Q: What does DFT-r2SCAN give for CuAg3P4Se4 (Pm)?
A: The energy of mixing from CuPSe and AgPSe in the Pnma structure is 8.377 meV/atom.

Q: What does DFT-HSE06 give for CuAgP2Se2 (Pmc21) (remark: doubtful: it includes the strain energy of another functional's geometry)?
A: The energy of mixing from CuPSe and AgPSe in the Pnma structure is 16.59 meV/atom.